First-principles data

Calculations on Nb2TaZrN4 [P4mm] with r2SCAN yield a volume of 11.0 Å³ per atom.
Calculations on Nb2W3 [R-3m] (on the lattice of W3Mo2) with PBEsol yield a density of states within about 0.2 eV of the Fermi level of 0.455 states/eV per atom, a Drude plasma energy (mean over directions) of 7.634 eV, a Drude plasma energy (in the basal plane) of 7.695 eV, a Drude plasma energy (along c) of 7.510 eV, a resistivity times mean free path, ρλ (mean over directions) of 7.513 10⁻¹⁶ Ω m² and a resistivity times mean free path, ρλ (in the basal plane) of 7.536 10⁻¹⁶ Ω m².